First-principles data

According to DD-PBE0, interstitial hydrogen in amorphous indium magnesium oxide (In:Mg = 5:1) (average over sites) (remark: a learned potential made the glass; leaves out levels buried in the valence band, so may be too shallow) has an EKS − E_CBM for the occupied H level, q = -1 of -2.34 eV.